DFT-HSE06 gives Li_Ag in BaAgTeF (space group P4/nmm) (1 in 8) a calculated largest eigenvalue gap in the neighborhood of the Fermi level of 2.570 eV and a calculated energy gap between occupied and unoccupied states of 2.570 eV.
DFT-r2SCAN predicts that the (1 1 0) facet of WMo2Co2 (space group I4mm) (10.9 Å film) has an E_surf of 2.88 J/m^2.
DFT-r2SCAN predicts that the (1 1 0) facet of HfCoNiGa (space group F-43m) (6.3 Å film) has a work function Φ of 4.26 eV.
PET-OMat-S (machine-learned potential) predicts that VSnO4 (space group I41md) has a softest optical mode frequency at q = 0 (negative if unstable) of 130.3 cm⁻¹.
DFT-r2SCAN predicts that H_O (4-fold site) in hexagonal lanthanum oxide (space group P-3m1) (1 in 27) has a substitutional energy of 5.90 eV.
DFT-HSE06 gives Bi_P in PdWP2 (space group P63/mmc) (1 in 16) a near-Fermi-level density of states (DOS, window half-width ≈ 0.4 eV) of 0.209 states/eV per atom.
PET-OMAD-S (machine-learned potential) gives the (1 1 0) facet of Ag3Cu7 (space group Pmmm) (4.0 Å film) (remark: doubtful: the cells may differ in a second way, such as a distortion that only some of them made, so their differences needn't come from the stated change) an E_surf of 1.50 J/m^2.
PET-OMat-S (machine-learned potential) gives the (0 0 1) facet of epsilon-FeSi-type nickel monosilicide (6.7 Å film) an E_surf of 0.89 J/m^2.